Computed values

We ran r²SCANh on Ca1 H4 O2 Y2 (Imm2, No. 44) and found that its calculated direct gap E_g^dir is 2.14 eV and its crystal density is 3.67 g/cm3.

We ran r²SCAN+rVV10 on Ag1 Ge3 Sb1 Te5 (R3m, No. 160) and found that its formation enthalpy is -0.05 eV atom⁻¹.

When CH3NH3SnCl3 (Pm) is calculated with r²SCAN+rVV10, the calculated bandgap is 2.41 eV.

When ordered ZnGe0.5Si0.5As2 (P222_1, No. 17) is calculated with r²SCAN+rVV10, the formation enthalpy is -0.24 eV atom⁻¹.

When K3 S4 Sb1 (R3c, No. 161) is calculated with HSE, the calculated direct gap E_g^dir is 3.36 eV and the calculated band gap with SOC is 3.35 eV.

When Cl1 O2 Tl5 (Pm, No. 6) is calculated with HSE, the formation enthalpy is -0.58 eV atom⁻¹.

When Cd1 Si1 Y1 (P-6m2, No. 187) (wavelength: 633, thickness: 10) is calculated with r²SCAN, from the optical spectrum, the intraband plasma frequency is 4.16 eV.

When C1 Cs1 N1 O1 (R3c, No. 161) (non-spin-polarized) is calculated with r²SCAN, the formation enthalpy is -1.10 eV atom⁻¹.